Simulation summary

When silicon-site potassium in orthorhombic titanium monosilicide (space group Pnma, #62) (chemical potentials bounded by the elemental phases or spontaneous vacancy formation, competing compounds not considered) is calculated with PBEsol on r2SCAN geometries (remark: not checked against measurements), the dissolution energy of K from bulk K (Ti-rich) is 5.11 eV and the dissolution energy of K from bulk K (Si-rich) is 6.81 eV.

We ran PBEsol on r2SCAN geometries on nitrogen-site osmium in hexagonal tantalum mononitride (space group P-62m, #189) (remark: not checked against measurements; may not be converged with the cell's size) and found that its Os impurity formation energy, referenced to bulk Os and N2 is 8.97 eV.

We ran DFT (r2SCAN) on interstitial Ga in RuSi (space group Pm-3m) (remark: not checked against measurements; it pushes an atom of Si off its site) and found that its heat of solution of Ga from bulk gallium is 6.71 eV.

We ran DFT (r2SCAN) on an extra Mo atom in amorphous TeO2 (charge +2, Fermi level at mid-gap, mean over cells' lowest sites) (remark: not checked against measurements; a learned potential made the glass) and found that its incorporation energy with respect to bulk Mo is -1.27 eV and its solution energy relative to an isolated Mo atom is -6.88 eV.

When zirconium-site lithium in orthorhombic zirconium disilicide (space group Cmcm, #63) (chemical potentials bounded by the elemental phases or spontaneous vacancy formation, competing compounds not considered) is calculated with DFT (r2SCAN) (remark: not checked against measurements), the dissolution energy of Li from bulk Li (Zr-rich) is 2.05 eV and the dissolution energy of Li from bulk Li (Si-rich) is 0.47 eV.

When an extra B atom in amorphous Ta39Al14N47 (relaxed from the largest voids, mean over sites) is calculated with DFT (r2SCAN) (remark: not checked against measurements; a learned potential made the glass), the incorporation energy with respect to bulk B is 0.85 eV.

We ran optB86b-vdW on r2SCAN geometries on aluminum-site beryllium in tetragonal titanium trialuminide (space group I4/mmm, #139) (lowest-energy inequivalent site, rich limits bounded by the elemental phases or spontaneous vacancy formation, competing compounds not considered) (remark: not checked against measurements) and found that its dissolution energy of Be from bulk Be (Ti-rich) is 0.41 eV and its dissolution energy of Be from bulk Be (Al-rich) is 0.95 eV.

We ran r2SCAN+rVV10 on rescaled r2SCAN geometries on P bound to the Ta vacancy in cubic tantalum monocarbide (space group Fm-3m, #225) (P coordination: 3 C, incl. E_f(V_Ta) vs. elemental Ta, P source: PH3, H2 released) (remark: not checked against measurements) and found that its solution energy without ZPE correction is 4.51 eV and its solution energy including r2SCAN zero-point energy is 4.33 eV.

When boron in an interstitial position in tetragonal iridium dioxide (space group P42/mnm, #136) (lowest-energy site, B coordinated by 4 O, B from B2H6 with H2 released) is calculated with r2SCAN+rVV10 on rescaled r2SCAN geometries (remark: not checked against measurements), the solution energy without ZPE correction is -0.49 eV and the solution energy including r2SCAN zero-point energy is -0.79 eV.

We ran PBEsol on r2SCAN geometries on Ta on Nb's site in NbAl3 (space group I4/mmm) (remark: not checked against measurements) and found that its Ta impurity formation energy, referenced to bulk Ta and bulk Nb is 0.41 eV.

When molybdenum-site zinc in hexagonal molybdenum phosphide (space group P-6m2, #187) is calculated with PBEsol on r2SCAN geometries (remark: not checked against measurements), the Zn impurity formation energy, referenced to bulk Zn and bulk Mo is 2.93 eV.

When ruthenium in an interstitial position in orthorhombic rhodium silicide (space group Pnma, #62) is calculated with optB86b-vdW on r2SCAN geometries (remark: not checked against measurements; it pushes an atom of Rh off its site), the heat of solution of Ru from bulk ruthenium is 2.95 eV.

When sodium in an interstitial position in hexagonal niobium diboride (space group P6/mmm, #191) is calculated with DFT (r2SCAN) (remark: not checked against measurements; the ideal crystal is unstable in this method; it pushes an atom of B off its site), the heat of solution of Na from bulk sodium is 11.44 eV.

When an additional W atom in organosilicate glass (SiCOH) containing one CH3 group for every three Si (for q = 0, averaged over cells with only the lowest-energy site of each counted) is calculated with r2SCAN+rVV10 on r2SCAN geometries (remark: not checked against measurements; the glass is a bond-switching model), the incorporation energy with respect to bulk W is 5.30 eV and the solution energy relative to an isolated W atom is -3.06 eV.

When copper in an interstitial position in hexagonal palladium silicide (space group P-62m, #189) is calculated with DFT (r2SCAN) (remark: not checked against measurements), the heat of solution of Cu from bulk copper is 0.30 eV.

We ran HSE06 on r2SCAN geometries on an additional Sn atom in organosilicate glass (SiCOH) containing one CH3 group for every three Si (for q = 0, averaged over cells with only the lowest-energy site of each counted) (remark: not checked against measurements; the glass is a bond-switching model) and found that its solution energy relative to an isolated Sn atom is -0.67 eV.

When titanium-site niobium in cubic titanium monocarbide (space group Fm-3m, #225) (chemical potentials bounded by the elemental phases or spontaneous vacancy formation, competing compounds not considered) is calculated with RPBE on r2SCAN geometries (remark: not checked against measurements), the dissolution energy of Nb from bulk Nb (Ti-rich) is -1.11 eV and the dissolution energy of Nb from bulk Nb (C-rich) is -1.61 eV.

We ran optB86b-vdW on r2SCAN geometries on Ir on Al's site in PtAl2 (space group Fm-3m) (remark: not checked against measurements) and found that its Ir impurity formation energy, referenced to bulk Ir and bulk Al is 1.77 eV.

When zinc in an interstitial position in tetragonal N3Ta4 (space group I4/mmm, #139) (rock-salt (B1) derivative with ordered vacancies) is calculated with DFT (r2SCAN) (remark: not checked against measurements; the ideal crystal is unstable in this method), the heat of solution of Zn from bulk zinc is 4.42 eV.

When nitrogen-site gallium in hexagonal vanadium mononitride (space group P-6m2, #187) (chemical potentials bounded by the elemental phases or spontaneous vacancy formation, competing compounds not considered) is calculated with PBEsol on r2SCAN geometries (remark: not checked against measurements), the dissolution energy of Ga from bulk Ga (V-rich) is 6.15 eV and the dissolution energy of Ga from bulk Ga (N-rich) is 8.91 eV.

When a single Ir interstitial in H-free a-SiOC containing 9% C (for q = 0, averaged over cells with only the lowest-energy site of each counted) is calculated with DD-PBE0 on r2SCAN geometries (remark: not checked against measurements; the glass is a bond-switching model; the glass settled further in some cells), the solution energy relative to an isolated Ir atom is -2.53 eV.

We ran RPBE on r2SCAN geometries on silicon-site rhodium in orthorhombic iridium monosilicide (space group Pnma, #62) (remark: not checked against measurements) and found that its Rh impurity formation energy, referenced to bulk Rh and bulk Si is 2.96 eV.

When an extra W atom in borosilicate glass with four B to 15 Si (charge +3, Fermi level at mid-gap, mean over cells' lowest sites) is calculated with r2SCAN+rVV10 on r2SCAN geometries (remark: not checked against measurements; the glass is a bond-switching model), the incorporation energy with respect to bulk W is 10.08 eV and the solution energy relative to an isolated W atom is 1.72 eV.

We ran RPBE on rescaled r2SCAN geometries on interstitial Cl in Ti2N (space group P42/mnm) (most stable site, Cl taken from Cl2 gas) (remark: not checked against measurements; the lowest interstitial has a host atom off its site, which may take a high barrier to reach; in the undisturbed crystal it would dissolve less, bind to vacancies more strongly and perhaps move faster) and found that its solution energy without ZPE correction is 2.12 eV and its solution energy including r2SCAN zero-point energy is 2.18 eV.